With DFT (r²SCAN+U), we obtain for CoNi4GeO8 [F-43m] (start: r²SCAN+U) a starting DFT+U (r2SCAN+U) gap for G0W0 of 0.55 eV. With DFT (r²SCAN+U), we obtain for trirutile VTa2O6 (start: r²SCAN+U) a starting DFT+U (r2SCAN+U) gap for G0W0 of 0.72 eV.